First-principles data

At the HSE06 hybrid DFT level, Sn on Hf's site next to Sr on Hf's site in monoclinic HfO2 [P21/c] (charge -1, spin 1/2, about C1 symmetry, nucleus: Hf with 7 O at 2.03 to 2.29 Å, 2.14 Å from the atom with the most spin) (remark: this charge is never the stable one; the isotropic part lacks core polarization) shows an isotropic hyperfine coupling constant of ¹⁷⁷Hf of -5.79 MHz and an axial part (A∥ − A_iso)/2 of the ¹⁷⁷Hf hyperfine tensor of 1.38 MHz.
At the HSE06 hybrid DFT level, Al on Zr's site next to N on O's site in HfZrO4 [Pc] (polar orthorhombic phase, Hf and Zr in alternate (001) planes, charge +3, spin 1/2, on the O site with 1 Hf and 2 Zr at a mean 2.11 Å, about C1 symmetry, nucleus: Hf with 7 O at 2.10 to 2.25 Å, 3.17 Å from the atom with the most spin) (remark: the isotropic part lacks core polarization) shows an isotropic hyperfine coupling constant of ¹⁷⁷Hf of 12.6 MHz and an axial part (A∥ − A_iso)/2 of the ¹⁷⁷Hf hyperfine tensor of 1.27 MHz.
According to HSE06 hybrid DFT, an Al–F defect pair (Al_Si–F_O) in hafnium silicate [I4₁/amd] (charge +1, spin 1/2, about C1 symmetry, nucleus: Hf with 8 O at 2.05 to 2.29 Å, 2.2 Å from the atom with the most spin) (remark: the isotropic part lacks core polarization) has an isotropic hyperfine coupling constant of ¹⁷⁷Hf of -14.0 MHz and an axial part (A∥ − A_iso)/2 of the ¹⁷⁷Hf hyperfine tensor of -0.77 MHz.